compound, method, remark, segregation energy relative to the same defect in bulk NiSi (negative = favourable) [eV]
diffusion of the interstitial O along the (111) twin boundary in MnP-type NiSi, GGA-PBEsol, not checked against measurements; some host atoms leave their sites in the lowest form, -1.67